Computed values

With r2SCAN+rVV10, we obtain for orthorhombic La1 Se3 Y1 (space group Cmcm) a computed band gap E$_{g}$ of 0.82 eV.
With r2SCAN+rVV10, we obtain for triclinic As23 Ge1 Mo1 Se23 Te24 (space group P1) a computed band gap E$_{g}$ of 0.54 eV.
Calculations on monoclinic As7 Se18 Tb19 (space group Cm) with HSE06 (remark: 4f levels left out) yield a computed band gap E$_{g}$ of 0.77 eV.
With DD-r2SCANH with spin-orbit coupling, we obtain for tetragonal Bi2 I1 O4 Sc1 (space group P4/mmm) a computed band gap E$_{g}$ of 2.43 eV.
Calculations on orthorhombic La1 Lu1 Se3 (space group Cmcm) with HSE06 yield a computed band gap E$_{g}$ of 1.13 eV.
Calculations on KTbCl4 (space group P4/nbm) with HSE06 (remark: 4f levels left out) yield a computed band gap E$_{g}$ of 4.79 eV.
With r2SCAN+U, we obtain for triclinic Co1 Mg4 O48 P16 V3 (space group P1) a computed band gap E$_{g}$ of 1.31 eV.
Calculations on tetragonal Al1 Ga1 Mg1 N4 Sn1 (space group P$\bar{4}$2$_{1}$c) with HSE06 yield a computed band gap E$_{g}$ of 1.90 eV.
With HSE06, we obtain for monoclinic Ge2 O10 Pb3 (space group C2/m) a computed band gap E$_{g}$ of 0.88 eV.
Calculations on orthorhombic Cr1 N2 Re3 (space group Amm2) with r2SCAN yield a computed band gap E$_{g}$ of 0.00 eV.
With DD-RSH-CAM with spin-orbit coupling, we obtain for trigonal Al1 In1 O6 W1 (space group P321) a computed band gap E$_{g}$ of 5.20 eV.
With r2SCAN+rVV10, we obtain for tetragonal In1 Te2 (space group I4/mcm) a computed band gap E$_{g}$ of 0.00 eV.
With G0W0 with spin-orbit coupling, we obtain for monoclinic As2 S2 Se1 (space group C2/m) a computed band gap E$_{g}$ of 1.42 eV. In the lab, As2 S2 Se1 (amorphous) shows an optical gap of 1.79 eV (298 K, glass; edge at 15% transmission, 0.178 cm thick (absorption about 8 cm-1), optical transmission).
With HSE06, we obtain for orthorhombic Cu7 Mn4 O10 S6 Sr6 (space group Cmm2) a computed band gap E$_{g}$ of 0.00 eV.
Calculations on orthorhombic Be1 S3 Zn2 (space group Cmc2$_{1}$) with HSE06 yield a computed band gap E$_{g}$ of 4.34 eV.
Calculations on orthorhombic La1 O3 Rh1 (space group Pnma) with HSE06 yield a computed band gap E$_{g}$ of 2.16 eV. Experiment gives it a band gap of 1.35 eV.
Calculations on MgScO(BO3) (space group Pnma) with r2SCAN yield a computed band gap E$_{g}$ of 5.10 eV.
Calculations on orthorhombic B1 C7 Cs3 (space group C222$_{1}$) with HSE06 yield a computed band gap E$_{g}$ of 0.00 eV.
Calculations on HgSn7S8 (space group Pmc21) with HSE06 yield a computed band gap E$_{g}$ of 1.33 eV.
Calculations on tetragonal O6 Sn1 Ti2 (space group P4$_{2}$/mnm) with HSE06 yield a computed band gap E$_{g}$ of 3.32 eV.
With HSEsol, we obtain for triclinic Ag1 Al23 Sn12 Te12 (space group P1) a computed band gap E$_{g}$ of 0.84 eV.
Calculations on ThSiO4 (space group P21/c) with HSE06 yield a computed band gap E$_{g}$ of 6.92 eV.
With r2SCAN+rVV10, we obtain for triclinic I5 Te8 Y7 (space group P1) a computed band gap E$_{g}$ of 1.22 eV.
With PBE0, we obtain for triclinic Ba23 O30 Sr6 Zn1 (space group P1) a computed band gap E$_{g}$ of 4.36 eV.